DFT results

formula, space group, system, functional, result
monoclinic NiTi, -, strained +1.2% in shear between [100] and [010], r²SCAN, mean nearest-neighbour (NN) spacing 2.505 angstrom; distance from titanium to the closest atom in its first coordination shell 2.505 angstrom; maximum distance from Ti to its first-shell neighbors 2.579 angstrom
indium(II) sulfide (InS), "Pnnm, no. 58", "+1% (100) biaxial strain, out-of-plane dimension fixed", r²SCAN, mean nearest-neighbour (NN) spacing 2.533 angstrom; distance from sulfur to the closest atom in its first coordination shell 2.533 angstrom; maximum distance from S to its first-shell neighbors 2.565 angstrom
Au2 Ba1 Bi2, "P2_1/m, no. 11", with the lattice vectors of BaAu2Sb2, GGA-PBEsol, mean nearest-neighbour (NN) spacing 2.857 angstrom; average distance from the Bi site to its first coordination shell 2.821 angstrom
Sb1 Ta2 Ti1, "P4_2/mmc, no. 131", with the lattice vectors of TiV2Sb, r²SCAN, mean nearest-neighbour (NN) spacing 2.567 angstrom; average distance from the Ta site to its 14 nearest neighbors 2.906 angstrom
Cd1 In6 Y3 Zn2, "C2/m, no. 12", "uniaxial ε_[010] = +2%, ε⊥ = 0", r²SCAN, mean nearest-neighbour (NN) spacing 3.155 angstrom; distance from yttrium to the closest atom in its first coordination shell 3.149 angstrom; maximum distance from Y to its first-shell neighbors 3.260 angstrom
Pt1 Se8 Sn1 Zr2, "P3m1, no. 156", "+3% (0001) biaxial strain, out-of-plane dimension fixed", r2SCAN+D3(BJ), mean nearest-neighbour (NN) spacing 2.678 angstrom; distance from selenium to the closest atom in its first coordination shell 2.553 angstrom; maximum distance from Se to its first-shell neighbors 2.733 angstrom
ordered Zn0.5Hg0.5SnO3, "R3, no. 146", with the lattice vectors of ZnHgPb2O6, r²SCAN, mean nearest-neighbour (NN) spacing 2.138 angstrom; average distance from the Sn site to its 6 nearest neighbors 2.143 angstrom
1T-vanadium(IV) telluride, "P-3m1, no. 164", strained +2.25% in shear between [1-100] and [11-20], r2SCAN+D3(BJ), mean nearest-neighbour (NN) spacing 2.693 angstrom; distance from vanadium to the closest atom in its first coordination shell 2.693 angstrom; maximum distance from V to its first-shell neighbors 2.720 angstrom
rubidium iodate (RbIO3), "Pmn2_1, no. 31", with the lattice vectors of CsIO3, HSE, mean nearest-neighbour (NN) spacing 2.057 angstrom; average distance from the Rb site to its 12 nearest neighbors 3.401 angstrom
Ag5 Ti1, "P-62m, no. 189", with the lattice vectors of ScAg5, r²SCAN, mean nearest-neighbour (NN) spacing 2.893 angstrom; average distance from the Ti site to its 12 nearest neighbors 2.925 angstrom
magnesium carbodiimide (MgCN2), "R-3m, no. 166", "uniaxial ε_[0001] = +1%, ε⊥ = 0", HSE, mean nearest-neighbour (NN) spacing 1.470 angstrom; distance from carbon to the closest atom in its first coordination shell 1.223 angstrom; maximum distance from C to its first-shell neighbors 1.223 angstrom
ZrMo2O8, C2/m, +1.12% shear strain between [100] and [010], r2SCAN+D3(BJ), mean nearest-neighbour (NN) spacing 1.785 angstrom; distance from molybdenum to the closest atom in its first coordination shell 1.710 angstrom; maximum distance from Mo to its first-shell neighbors 1.793 angstrom